{"compound": "Ta2Ge", "space_group": "I4/mmm", "method": "PET-MAD-S 1.6 (machine-learned potential)", "volume [Å³ per atom]": 17.2}
{"compound": "InGaSe2", "space_group": "P3m1, trigonal", "method": "r²SCAN+D3(BJ)", "remark": "without LO-TO splitting", "highest zone-center phonon [cm⁻¹]": 270}